CdMg2O3 (space group P-3m1), 4 GPa / GW (G₀W₀@r²SCAN) / calculated E_g: 4.22 eV
ScKTe2 (space group P63/mmc) / GGA-PBEsol / elastic tensor component C13: 19.74 GPa / elastic tensor component C33: 56.95 GPa / elastic tensor component C44: 19.88 GPa / polycrystalline Poisson's ratio ν (Hill average): 0.255 / longitudinal wave speed c_L in a polycrystal: 3.612 km/s / speed of sound (shear waves, polycrystal): 2.073 km/s